DFT results

* Ti6Pb2O [P-3m1]: vdW-DF2 D(E) averaged from about 0.2 eV below to about 0.2 eV above EF 1.039 states/eV per atom
* (010)-oriented VW2GeSi5 surface [Fmm2], thickness t = 13.6 Å: DFT-PBEsol D(E) averaged from about 0.2 eV below to about 0.2 eV above EF 0.572 states/eV per atom